Computed values

Task: estimate the the study of adsorption in BEEF-vdW (on RPBE's structures) result for a (111)-oriented Li2CdIn surface in #216.
Answer: standard deviation σ_BEEF of the binding energy of adsorbed COOH 0.29 eV, BEEF-vdW ensemble uncertainty in the adsorption energy difference between COOH and HCOO 0.17 eV and standard deviation σ_BEEF of the binding energy of adsorbed HCOO 0.36 eV

Q: What does the study of adsorption in BEEF-vdW (on RPBE's structures) give for the (101) surface of L10 FeNi in P4/mmm?
A: The standard deviation σ_BEEF of the binding energy of adsorbed COOH is 0.20 eV, the BEEF-vdW ensemble uncertainty in the adsorption energy difference between COOH and HCOO is 0.18 eV and the standard deviation σ_BEEF of the binding energy of adsorbed HCOO is 0.29 eV.

Q: What does the study of adsorption in BEEF-vdW (on RPBE's structures) give for a (101)-oriented FeB-type LaCu surface?
A: The standard deviation σ_BEEF of the binding energy of adsorbed COOH is 0.33 eV, the BEEF-vdW ensemble uncertainty in the adsorption energy difference between COOH and HCOO is 0.23 eV and the standard deviation σ_BEEF of the binding energy of adsorbed HCOO is 0.35 eV.

Q: What does the study of adsorption in BEEF-vdW (on RPBE's structures) give for a (001)-oriented MnFe2Sn3 surface in #65?
A: The standard deviation σ_BEEF of the binding energy of adsorbed COOH is 0.20 eV, the BEEF-vdW ensemble uncertainty in the adsorption energy difference between COOH and HCOO is 0.25 eV and the standard deviation σ_BEEF of the binding energy of adsorbed HCOO is 0.28 eV.